Task: estimate the PBEsol result for rhombohedral GaIn₄As₄Sb(112̄0) (space group R3m) (thickness t = 8.6 Å).
Answer: surface energy 0.53 J/m^2

Q: What does LDA give for monoclinic Si₂GeN₄(010) (space group P2₁/m) (thickness t = 7.4 Å)?
A: The surface energy is 2.85 J/m^2.

Q: What does WC give for the (010) surface of Bi4PO4Cl (space group C2/m) (5.8 Å film) (remark: doubtful: it includes the strain energy of another functional's geometry)?
A: The surface energy is 0.74 J/m^2.

Task: estimate the PET-MAD-S 1.6 (machine-learned potential) result for trigonal HgCdSSe(112̄0) (space group P3m1) (thickness t = 8.5 Å).
Answer: surface energy 0.25 J/m^2

Q: What does PBEsol give for tetragonal ordered Sc₀.₆In₀.₄N(110) (space group I4/mmm) (thickness t = 9.1 Å)?
A: The surface energy is 1.08 J/m^2.

Q: What does rigid-ion Morse (force field) give for tetragonal SnO₂(100) (space group I4/m) (thickness t = 5.3 Å)?
A: The surface energy is 1.31 J/m^2.

Q: What does PBE give for monoclinic ordered Ge₀.₂₅Si₀.₇₅C(010) (space group Cm) (thickness t = 4.3 Å)?
A: The surface energy is 1.38 J/m^2.

Task: estimate the r2SCAN result for the (100) surface of Sc3Ga2N5 (space group C2/m) (13.5 Å film) (remark: doubtful: it includes the strain energy of another functional's geometry).
Answer: surface energy 2.84 J/m^2

Task: estimate the PBE result for B33 NiZr(010) (space group Cmcm) (thickness t = 9.9 Å) (remark: doubtful: it includes the strain energy of another functional's geometry).
Answer: surface energy 1.55 J/m^2

Q: What does PET-OMAD-S (machine-learned potential) give for tetragonal Ga₂In₂K(100) (space group I4/mmm) (thickness t = 11.5 Å)?
A: The surface energy is 0.49 J/m^2.

Q: What does PBE give for the (10-10) surface of wurtzite CdTe (space group P63mc) (12.1 Å film)?
A: The surface energy is 0.18 J/m^2.

Q: What does PET-OMAD-S (machine-learned potential) give for orthorhombic VTiSi₄(110) (space group F222) (thickness t = 4.0 Å)?
A: The surface energy is 1.93 J/m^2.

Q: What does PBE give for the (010) surface of monoclinic CuF2 (space group P21/c) (11.6 Å film) (remark: doubtful: it includes the strain energy of another functional's geometry)?
A: The surface energy is 0.35 J/m^2.

Q: What does MACE-MPA-0 (machine-learned potential) give for the (11-20) surface of NaSbSeTe (space group R3m) (8.4 Å film)?
A: The surface energy is 0.22 J/m^2.

Task: estimate the PBEsol result for orthorhombic PdPtGeSi(100) (space group Pmn2₁) (thickness t = 7.2 Å).
Answer: surface energy 1.53 J/m^2

Q: What does PET-OMat-S (machine-learned potential) give for rock-salt PbS(110) (thickness t = 10.6 Å)?
A: The surface energy is 0.47 J/m^2.